Simulation summary

β-ZrF4 (100) surface, reaction Zr(CH3CN)* + CH3CN(g) → Zr(CH3CN)2* at a top Zr atom (originally bonded to 6 F), 1.54 nm² surface cell by ωB97M-V//r²SCAN+rVV10 (remark: not checked against measurements) => energy change on ligand uptake -1.01 eV
amorphous Al2O3 on amorphous InGaZnO4, Ga atom (bonded to 4 O at 1.80 to 1.94 Å; bonded to the added O; 5.4 Å into the amorphous InGaZnO4 from the interface) at interstitial O (charge 0; 5.3 Å into the amorphous InGaZnO4 from the interface) in a stack by PBEsol ΔSCF on HSE06 geometries (remark: atoms' shifts narrowly missed their lab check; one small model of the interface; includes a wider rearrangement of the stack) => ΔEB(Ga 2p) relative to the same atom in the defect-free system 0.11 eV, Ga 2p core-level shift in the initial-state approximation, with respect to the same atom in the absence of the defect 0.12 eV, ΔEB^final(Ga 2p), screening term only, vs. the same atom without the defect -0.01 eV
clean RuO2(110), ordered monolayer of the amine C6H7N (R-NH2 → RNH2*, R = phenyl), molecular coverage 2.55 nm⁻², 1 per periodic cell by rev-vdW-DF2 (remark: this kind of calculation missed its lab check; r2SCAN+rVV10's magnetism here may be an artefact; such tilts were far too large; without spin, though the layer may be magnetic) => off-normal tilt of the molecular chains 58 °
4H-SiC (space group P63mc), Si on C's site next to interstitial F, 4H polytype, charge +3, on the C site with 4 Si at 1.89 Å, atom: F with 2 Si at 1.72 to 1.74 Å, part of the defect by HSE06 ΔSCF on r²SCAN geometries (remark: such values missed their lab check, which had only other elements) => F 1s core-level shift with respect to F_C in the +1 charge state 1.14 eV
Ni3Si (trinickel silicide) (space group Pm-3m, #221), vacancy-mediated Li diffusion, substitutional on the Ni site, paired with V_Ni by PBEsol on r²SCAN geometries (remark: not checked against measurements) => solute–vacancy binding energy (positive = attractive) 0.04 eV
elementary step Pt(CH3)(cod)(ads) → Pt(CH3)(ads) + cod(ads) on Pt(111), cod: 1,5-cyclooctadiene by rev-vdW-DF2 => r(Pt···C) of the scissile bond in the transition structure 2.54 Å, magnitude of the imaginary vibrational wavenumber at the saddle point, slab kept rigid 91 cm⁻¹, Bader charge on the adsorbate in the transition state (net) 0.26 e, zero-point energy correction to the forward activation energy -0.09 eV
one Ne atom on free-standing monolayer 1H-MoS2 with two neighbouring S vacancies in the upper face by HSE06-D3(BJ) on r²SCAN+rVV10 geometries (remark: r2SCAN+rVV10 missed its lab check on the few such cases measured; bonds of the sheet break open; new bonds form within the sheet; partly strain, at r2SCAN+rVV10's lattice constant) => ETS − E_sheet − E_gas for permeation 7.31 eV, energy barrier for transmission through the membrane from the physisorbed state on the upper side 7.37 eV
orthorhombic Hf0.5Zr0.5O2(100) on amorphous SiO2, Si atom (bonded to 4 O at 1.59 to 1.65 Å; 1.7 Å from the defect's centre; 0.3 Å into the amorphous SiO2 from the interface) at an O vacancy (charge +2; 1.9 Å into the amorphous SiO2 from the interface) in a stack by r²SCAN ΔSCF on HSE06 geometries (remark: atoms' shifts narrowly missed their lab check; one small model of the interface; the alloy is an ordered stand-in; includes a wider rearrangement of the stack; atoms move off their sites; the defect has rebonded away from its first site; the frozen core made Si's shifts 12% too large in test molecules) => Si 2p binding energy shift relative to the average inside the defect-free amorphous SiO2 -0.50 eV
reaction HfCp(NH)Cl3* → HfCpCl3* + NH* on Hf/N-terminated HfN(100) by RPBE//rev-vdW-DF2 (remark: this method puts whole depositions too far uphill) => ΔE_rxn (species adsorbed separately) 1.66 eV
a-InGaO (In:Ga = 2:1), Ga atom (bonded to 5 O; 2.62 Å from the defect) at interstitial H (charge -1; as H on metal; nearest metals In at 1.9 Å, In at 1.9 Å, Ga at 2.6 Å, In at 3.2 Å and Ga at 3.3 Å) by DFT-r2SCAN (remark: not checked against measurements; a learned potential made the glass; usually not the lowest form at this charge; includes a lasting rearrangement of the glass; without the cell's charged background, about 0.2 eV higher per unit of positive charge; with the core hole its sign may differ) => initial-state ΔBE(Ga 1s) vs. the Ga mean in the defect-free film -0.35 eV, Ga 1s binding energy shift in the initial-state approximation, relative to the same atom without the defect 0.21 eV
wurtzite gallium(III) nitride (space group P63mc, #186), interstitial Ir, charge 0, spin 1/2, about Cs symmetry, nucleus: N with 3 Ga at 1.88 to 2.02 Å and 1 Ir at 1.99 Å, 1.99 Å from the atom with the most spin, mean of 2 alike by PBEsol on HSE06 geometries => isotropic ¹⁴N hfcc 5.87 MHz, nitrogen-14 anisotropic hyperfine parameter (A∥ − a)/2 9.43 MHz, e²Qq/h (¹⁴N) -0.99 MHz, spin density integrated over the atom's Voronoi cell 0.193 electrons
polar Pca2₁ phase of ZrO2 with 6.25 cat.% Y and 3.12 cat.% Mo, stress-free, Zr29Y2MoO64 SQS supercell, one configuration by r²SCAN+rVV10 => effective number of nearest neighbors of O 3.3, mean bond distance of O to its bonded neighbours 2.138 Å
threefold-coordinated Ge atom bonded to two Ge and one O, close to the GeO2/Ge(001) interface, 0.9 Å into the Ge from interface 1, total charge 0, reaction: Ge• + NH3 → Ge-NH2 + H by RPBE (remark: one path at one site in one model; the bonds that change differ from those named; the released atom ends up bonded, not free; not checked against measurements) => ΔEFS vs. DB⁰ + NH3(g) 1.63 eV
product complex of the gas-phase ligand exchange Co(Me-amd)2 + SiH2Cl2 → Co(Me-amd)Cl + SiH2ClN(C(CH3)(NCH3))(CH3), quartet; Me-amd: N,N'-dimethylacetamidinate by PBE0-D3(BJ)//ωB97X-D3(BJ) (remark: not checked against measurements) => 298 K enthalpy referenced to the isolated reactants -105.2 kJ mol⁻¹
baddeleyite-type hafnia, Pd substitutional on Hf, charge -3, spin 1/2, about C1 symmetry, nucleus: O with 2 Hf at 1.94 to 2.05 Å and 1 Pd at 2.09 Å, 2.09 Å from the atom with the most spin by r²SCAN on HSE06 geometries (remark: in a test radical the isotropic part was over 25% off the all-electron value) => isotropic hyperfine interaction with the oxygen-17 nucleus -47.7 MHz, axial component of the ¹⁷O hyperfine tensor, (A∥ − A_iso)/2 -7.45 MHz
fluorine-modified bixbyite Y2O3(111) with bridging fluorine at an areal density of 3.1 atoms/nm², etch step *YF2 + *O + HF(g) + HF(g) → *YF2-F + *O-H + HF(g) (HF splitting its H-F bond over YF2 and O, with a second HF as the proton's relay), 1.94 nm² surface cell by r²SCAN+rVV10 => final-state length of the newly formed Y–F bond 2.10 Å, final-state length of the newly formed O–H bond 0.98 Å